- Y4Co2Sn5 (space group C2/m, monoclinic), -0.5% biaxial strain in the (010) plane: HSE06 atomic volume 23 Å³ per atom
- Ba2Sr2Se3Te (space group Pmmm, orthorhombic), -1% biaxial strain in the (001) plane: HSE06 atomic volume 35 Å³ per atom